Ir3Se2Te4(110) slab (C2/m, No. 12), slab thickness = 7.7 Å
functional: r²SCAN
density of states within about 0.2 eV of the Fermi energy: 0.498 states/eV per atom

Sc2MnTiO6 (R3, No. 146), Cr substitutional on Mn, 1/4 substitution
functional: r²SCAN
total spin magnetic moment of the cell: 19 μB
maximum local spin moment: 4.202 μB

Cu4Ga3AlSe8 (P1)
functional: HSE
calculated maximum gap around the Fermi energy: 1.567 eV
calculated electronic gap between occupied and empty levels: 1.567 eV

Zn2SeTe (Cm, No. 8), neutral Li in an interstitial position, supercell size: 36 atoms, reference: pure elements
functional: SevenNet-l3i5 (machine-learned potential)
defect formation enthalpy ΔHf: -1.08 eV

WPd4Au(110) slab (Pmmm, No. 47), slab thickness = 6.8 Å
functional: GGA-PBEsol
E_vac − EF: 5.23 eV

InGa3Se3S, neutral S vacancy in a sheet, 48-atom cell
functional: HISS
remark: doubtful
electron affinity: 4.44 eV

WMoO6 (Pm, No. 6)
functional: r2SCAN+rVV10
remark: doubtful
electron effective mass: 0.82 m_0

MgCoZn11 (P-1, No. 2)
functional: GGA-PBEsol
density of states within about 0.4 eV of the Fermi energy: 0.347 states/eV per atom

Rb2LiRhH6 (P-3m1, No. 164)
functional: GGA-PBEsol
Hill shear modulus: 10.09 GPa
Young's modulus (Voigt–Reuss–Hill average): 25.15 GPa
elastic tensor component C11: 36.77 GPa
elastic tensor component C12: 11.91 GPa
elastic tensor component C13: -2.15 GPa

Mo15SiSb11 (Cm, No. 8)
functional: MS-PBEl
density of states within about 0.4 eV of the Fermi energy: 0.560 states/eV per atom

Cu2HfSe3(110) slab (C2/m, No. 12), slab thickness = 3.7 Å
functional: MACE-MPA-0 (machine-learned potential)
surface energy σ: 0.34 J/m²

KHBr2(100) slab (I4/mcm, No. 140), slab thickness = 7.3 Å
functional: r²SCAN
electron affinity: 1.73 eV

MgPtIn (I4mm), (100) surface, 12.1 Å film
functional: BEEF-vdW
E_vac − EF: 4.18 eV

LiAlTe2 (I-42d, No. 122)
functional: HISS
calculated smallest valence-to-conduction band gap at the same k-point: 3.345 eV

Ca2MnWN4 (Pmn21), neutral N vacancy (site 2 of 3), 32-atom cell, from the pure elements
functional: GGA-PBEsol
defect formation enthalpy ΔHf: 2.67 eV

RbCu2I3 (Pnma, No. 62)
functional: HSE
calculated smallest valence-to-conduction band gap at the same k-point: 3.412 eV

TiTaNbRu3 (P4mm, No. 99)
functional: r²SCAN
density of states within about 0.4 eV of the Fermi energy: 0.684 states/eV per atom

Sc4Ru2PdGa(11-20) slab (R-3m, No. 166), slab thickness = 9.1 Å
functional: WC
remark: doubtful: it includes the strain energy of another functional's geometry
surface energy σ: 1.71 J/m²

CaPd3Bi (Imma)
functional: r²SCAN
density of states within about 0.4 eV of the Fermi energy: 0.429 states/eV per atom

Zr3SiN(100) slab (Cmcm, No. 63), slab thickness = 5.1 Å
functional: HSEsol
E_vac − EF: 3.32 eV

Rb2PtH6(110) slab (Fm-3m, No. 225), slab thickness = 8.9 Å
functional: TPSS
calculated electronic band gap: 4.41 eV

AsSeS (P1, No. 1), neutral As vacancy (site 2 of 2), supercell size: 36 atoms, reference: pure elements
functional: rVV10
remark: doubtful
defect formation enthalpy ΔHf: 1.03 eV

V5S8 (C2/m, No. 12), Bi substitutional on vanadium (site 1 of 3), 1/10 substitution
functional: HSE
calculated maximum gap around the Fermi energy: 0.432 eV
calculated electronic gap between occupied and empty levels: 0.432 eV
total spin magnetic moment of the cell: 16 μB
maximum local spin moment: 1.977 μB

NiV2O6(001) slab (C2/c, No. 15), slab thickness = 8.0 Å
functional: GGA-PBEsol
magnetic moment: 0.22 μB per atom

SnSiO4 (I4_1md, No. 109)
functional: DFT-LDA
remark: doubtful: it includes the strain energy of another functional's geometry
formation energy per atom: -2.44 eV/atom

MgAl2O4 (Cmcm), Nb substituting for Mg, 1 in 10
functional: SCAN+rVV10
calculated maximum gap around the Fermi energy: 4.399 eV
calculated electronic gap between occupied and empty levels: 0.749 eV

AuSn(100) slab (Pnma, No. 62), slab thickness = 8.7 Å
functional: GGA-PBEsol
average nearest-neighbour interatomic distance: 2.752 Å
separation of the film's two opposite outermost atomic planes: 6.849 Å
minimum distance between any two atoms: 2.735 Å

Sr3AlO4H (I4/mcm, No. 140), N substitutional on O, 1/16 substitution
functional: r²SCAN
lattice parameter a: 6.753 Å
cell parameter along the c axis: 11.22 Å
mean dopant–nearest-neighbour distance: 1.859 Å
volumetric strain based on volume per atom: 0.872 %

MoRu4Al3(100) slab (I4/mmm, No. 139), slab thickness = 10.6 Å
functional: GGA-PBEsol
E_vac − EF: 4.94 eV

Y4NbN5 (I4, No. 79)
functional: r2SCAN+SOC
density of states within about 0.2 eV of the Fermi energy: 0.283 states/eV per atom

Sr2PtZn (P21/m), (100) surface, 17.3 Å film
functional: r²SCAN
density of states within about 0.2 eV of the Fermi energy: 0.506 states/eV per atom

YB6(110) slab (Pm-3m, No. 221), slab thickness = 14.4 Å
functional: r²SCAN
surface energy σ: 2.84 J/m²